Simulation summary

Task: estimate the r2SCAN result for a Zn atom (bonded to 4 O; 2.54 Å from the defect) at an O vacancy holding two H (charge +2; as one H on metal and a hydroxyl; the missing O was bonded to 2 In and 2 Zn; nearest metals Zn at 1.8 Å, Zn at 2.3 Å, In at 2.5 Å, In at 2.6 Å and Zn at 2.8 Å) in In-Zn-O in the amorphous phase (In:Zn at. ratio 1:3) (remark: not checked against measurements; a learned potential made the glass; without the cell's charged background, about 0.2 eV higher per unit of positive charge; with the core hole its sign may differ).
Answer: Zn 1s XPS binding energy shift (initial-state approximation) referenced to the mean of all Zn sites in the defect-free film 0.32 eV and initial-state Zn 1s core-level binding energy shift relative to the same atom in the defect-free structure 0.00 eV